According to HSEsol, YbHgO$_{2}$ in P2/c, #13 has a mean atomic volume of 17 Å3/atom. At the r2SCAN level, CaZnHf$_{2}$N$_{4}$ in P2/m, #10 shows a mean atomic volume of 13 Å3/atom.